Simulation summary

crystal  symmetry  system  method  result
In3 S1 Se3  R3̄m  -  HSE  density of states within about 0.4 eV of the Fermi level 0.290 states/eV per atom
Cu2 Ge1 Te3  Cm  -  HSE12  density of states within about 0.4 eV of the Fermi level 0.237 states/eV per atom
S4 Sn3 Te4 Ti1  C2  +0.75% biaxial strain in the (100) plane  GGA-PBEsol  density of states within about 0.4 eV of the Fermi level 0.414 states/eV per atom; energy relative to the unstrained cell 0.287 meV/atom; mean in-plane stress, positive in tension 0.241 GPa
Al1 C2 Si1 W2  P6₃/mmc  -  LAK  density of states within about 0.4 eV of the Fermi level 0.390 states/eV per atom
Hf2Cr3Si  P63/mmc  -  MS0  density of states within about 0.4 eV of the Fermi level 0.844 states/eV per atom
Al3 In3 Rh2  Pmc2₁  -  SCAN  density of states within about 0.4 eV of the Fermi level 0.341 states/eV per atom
V2Pt2S6TeSe  Cm  -  mTASK  density of states within about 0.4 eV of the Fermi level 0.251 states/eV per atom; spin polarisation near the Fermi level 43.53 %; largest spin moment on one atom 1.678 μB
Co3 Cu6 Ni2 Rh1  I4/mmm  -  HSE  density of states within about 0.4 eV of the Fermi level 0.246 states/eV per atom; spin polarisation near the Fermi level -3.60 %; largest spin moment on one atom 2.547 μB